compound; case; theory; remark; result
gas-phase reaction SiH3N(CH3)2 + HI → SiH2IN(CH3)2 + H2; -; ωB97X-D3(BJ); -; "activation entropy at 298 K and 1 bar relative to the separated reactants on the singlet surface -148.7 J/(mol K); zero-point energy correction to the activation enthalpy from separated reactants (singlet pathway) 7.6 kJ mol⁻¹"
the gas-phase reaction Ru(C6H6) + Si(NH2)4 → RuH(NHSi(NH2)3)(C6H6); "second reactant: a molecular model of an amino group; surface modeled: silicon nitride"; ωB97X-D3(BJ) (ωB97X-V for some structures); another of the model's groups binds in the highest saddle, which may lie too low; "activation entropy at 298 K and 1 bar relative to the separated reactants on the singlet surface -180.6 J/(mol K); zero-point energy correction to the activation enthalpy from separated reactants (singlet pathway) -1.8 kJ mol⁻¹"
the gas-phase abstraction WH2Cp2 + NH2 → WHCp2 + NH3; -; ωB97X-D3(BJ); -; "activation entropy at 298 K and 1 bar relative to the separated reactants on the doublet surface -118.9 J/(mol K); ΔE_ZPE (doublet TS minus separated reactants) 4.9 kJ mol⁻¹"
gas-phase reaction In(CH3)3 + CH3OH → In(CH3O)(CH3)2 + CH4; -; ωB97X-D3(BJ); -; "activation entropy at 298 K and 1 bar relative to the separated reactants on the singlet surface -165.4 J/(mol K); zero-point energy correction to the activation enthalpy from separated reactants (singlet pathway) -5.0 kJ mol⁻¹"
gas-phase oxidative addition NbCp(CO)3 + Si2H6 → Nb(SiH3)2Cp(CO)3; -; ωB97X-D3(BJ); -; "activation entropy at 298 K and 1 bar relative to the separated reactants on the singlet surface -183.5 J/(mol K); zero-point energy correction to the activation enthalpy from separated reactants (singlet pathway) 7.2 kJ mol⁻¹"
gas-phase ligand exchange Ru(acac)2(CO)2 + Si2H6 → RuH(acac)(CO)2 + CH3C(O)CHC(CH3)OSiH2SiH3; acac: acetylacetonate; ωB97X-D3(BJ); -; "activation entropy at 298 K and 1 bar relative to the separated reactants on the singlet surface -166.5 J/(mol K); zero-point energy correction to the activation enthalpy from separated reactants (singlet pathway) 4.6 kJ mol⁻¹"
gas-phase addition Ta((CH3)3CN)(N(CH3)2)3 + H2 → TaH((CH3)3CNH)(N(CH3)2)3; -; ωB97X-D3(BJ); -; "activation entropy at 298 K and 1 bar relative to the separated reactants on the singlet surface -108.5 J/(mol K); zero-point energy correction to the activation enthalpy from separated reactants (singlet pathway) 8.4 kJ mol⁻¹"
MoCl4 + Si2H6 → MoHCl3 + SiH3SiH2Cl (gas-phase ligand exchange); -; ωB97X-D3(BJ); -; "triplet-path activation entropy from the free reactants (298 K, 1 bar) -154.4 J/(mol K); zero-point energy contribution to the activation enthalpy relative to the separated reactants on the triplet pathway 5.6 kJ mol⁻¹"